Crystal; Space group; Method; Remark; Highest Γ-point phonon frequency [1/cm]
tetragonal BeZnS₂; I4̄2d, no. 122; PET-OMat-S+D3(BJ) (machine-learned potential); without LO-TO splitting; 578